## rutile GeO2 [P42/mnm], As on Ge's site next to a vacancy of Ge, charge -2, spin 1/2, about C1 symmetry, nucleus: O with 3 Ge at 1.87 to 1.91 Å, 2.67 Å from the atom with the most spin
HSE06 results
l = 1 component of the spin population in the atom's PAW sphere: 0.014 electrons

## cubic BN, N-site C adjacent to the H interstitial (C$_{\mathrm{N}}$–H$_{\mathrm{i}}$), charge -1, spin 1/2, about Cs symmetry, nucleus: N with 4 B at 1.54 to 1.58 Å, 3.65 Å from the atom with the most spin
HSE06 results
remark: this charge is never the stable one
l = 1 component of the spin population in the atom's PAW sphere: 0.008 electrons

## θ-Al2O3 [C2/m], Mg on Al's site next to Mg on Al's site, charge +1, spin 3/2, on the Al site with 4 O at a mean 1.77 Å and the Al site with 6 O at a mean 1.93 Å, about C1 symmetry, nucleus: O with 2 Al at 1.82 to 1.92 Å and 1 Mg at 1.93 Å, 3.1 Å from the atom with the most spin
HSE06 results
l = 1 component of the spin population in the atom's PAW sphere: 0.552 electrons

## HfZrO$_4$ [Pc], Hf-site Al adjacent to Hf-site Si (AlHf–SiHf), polar orthorhombic phase, Hf and Zr in alternate (001) planes, charge 0, spin 1/2, about C1 symmetry, nucleus: O with 1 Hf at 2.05 Å, 1 Al at 2.08 Å, 1 Zr at 2.17 Å and 1 O at 2.19 Å, 2.19 Å from the atom with the most spin
HSE06 results
remark: a lower, rearranged state exists
l = 1 component of the spin population in the atom's PAW sphere: 0.237 electrons

## monoclinic HfO2 [P21/c], Os on Hf's site, charge +1, spin 3/2, about C1 symmetry, nucleus: O with 1 Os at 1.95 Å and 2 Hf at 2.19 to 2.22 Å, 1.95 Å from the atom with the most spin
HSE06 results
l = 1 component of the spin population in the atom's PAW sphere: 0.116 electrons

## wurtzite GaN [P63mc], Nb on Ga's site, charge 0, spin 1, about C3v symmetry, nucleus: N with 3 Ga at 1.93 Å and 1 Nb at 2.16 Å, 2.16 Å from the atom with the most spin
HSE06 results
l = 1 component of the spin population in the atom's PAW sphere: 0.004 electrons

## hexagonal La$_2$O$_3$, La-site Al adjacent to an O self-interstitial (Al$_{\mathrm{La}}$–O$_{\mathrm{i}}$), charge +1, spin 1/2, about C1 symmetry, nucleus: O with 4 La at 2.36 to 2.41 Å and 1 O at 2.71 Å, 2.71 Å from the atom with the most spin
HSE06 results
l = 1 component of the spin population in the atom's PAW sphere: 0.031 electrons

## c-In$_2$O$_3$, In-site Mg adjacent to In-site Sn (MgIn–SnIn), charge +1, spin 1/2, on the In site with 6 O at a mean 2.18 Å and the In site with 6 O at a mean 2.19 Å, about C1 symmetry, nucleus: O with 1 Mg at 2.09 Å and 3 In at 2.20 to 2.25 Å, 2.55 Å from the atom with the most spin
HSE06 results
l = 1 component of the spin population in the atom's PAW sphere: 0.137 electrons

## beta-Ga$_2$O$_3$, Ga-site Be adjacent to O-site Cl (BeGa–ClO), charge +1, spin 1/2, on the Ga site with 4 O at a mean 1.84 Å and the O site with 3 Ga at a mean 1.91 Å, about C1 symmetry, nucleus: Be with 3 O at 1.57 to 1.68 Å and 1 Cl at 2.15 Å, part of the defect, 1.68 Å from the atom with the most spin
HSE06 results
l = 1 component of the spin population in the atom's PAW sphere: -0.006 electrons

## tetragonal SrTiO$_3$, Ti-site Rh (RhTi), charge 0, spin 1/2, about C1 symmetry, nucleus: O with 1 Rh at 1.94 Å, 1 Ti at 2.01 Å and 2 Sr at 2.64 to 2.66 Å, 1.94 Å from the atom with the most spin
HSE06 results
remark: some of the distortion may be the host's own
l = 1 component of the spin population in the atom's PAW sphere: 0.070 electrons

## B1 MgO, Mg-site B adjacent to O-site F (BMg–FO), charge -1, spin 1/2, about Cs symmetry, nucleus: O with 6 Mg at 2.09 to 2.13 Å, 3.02 Å from the atom with the most spin, mean of 2 alike
HSE06 results
l = 1 component of the spin population in the atom's PAW sphere: 0.006 electrons

## B4 ZnO, Zn-site Ag adjacent to the Li interstitial (Ag$_{\mathrm{Zn}}$–Li$_{\mathrm{i}}$), charge +1, spin 1/2, about Cs symmetry, nucleus: O with 1 Li at 1.83 Å, 3 Zn at 1.98 to 2.03 Å and 1 Ag at 2.38 Å, 2.38 Å from the atom with the most spin, mean of 2 alike
HSE06 results
l = 1 component of the spin population in the atom's PAW sphere: 0.070 electrons

## baddeleyite (ZrO$_2$), O-site F adjacent to Zr-site Ga (FO–GaZr), charge +1, spin 1/2, on the O site with 3 Zr at a mean 2.09 Å, about C1 symmetry, nucleus: O with 1 Ga at 2.12 Å and 2 Zr at 2.30 to 2.33 Å, with the most spin
HSE06 results
remark: a lower, rearranged state exists
l = 1 component of the spin population in the atom's PAW sphere: 0.707 electrons

## HfSiO$_4$ [I4$_1$/amd], antisite Si on the Hf sublattice adjacent to antisite Si on the Hf sublattice (SiHf–SiHf), charge +1, spin 1/2, about C1 symmetry, nucleus: O with 1 Si at 1.70 Å and 1 Hf at 2.35 Å, with the most spin
HSE06 results
l = 1 component of the spin population in the atom's PAW sphere: 0.697 electrons

## tetragonal rutile SnO$_2$, Sn-site Os (OsSn), charge +1, spin 3/2, about D2h symmetry, nucleus: O with 1 Os at 1.98 Å and 2 Sn at 2.12 Å, 1.98 Å from the atom with the most spin, mean of 2 alike
HSE06 results
l = 1 component of the spin population in the atom's PAW sphere: 0.064 electrons

## 2H-AlN, N-site C adjacent to Al-site Ga (CN–GaAl), charge 0, spin 1/2, about C1 symmetry, nucleus: N with 4 Al at 1.89 to 1.91 Å, 3.11 Å from the atom with the most spin
HSE06 results
l = 1 component of the spin population in the atom's PAW sphere: 0.036 electrons

## zircon-type ZrSiO$_4$, O-site N (NO), charge +3, spin 1, about C1 symmetry, nucleus: N with 1 O at 1.29 Å and 2 Zr at 2.54 to 2.89 Å, part of the defect and with the most spin
HSE06 results
remark: this charge is never the stable one; a lower, rearranged state exists
l = 1 component of the spin population in the atom's PAW sphere: 1.040 electrons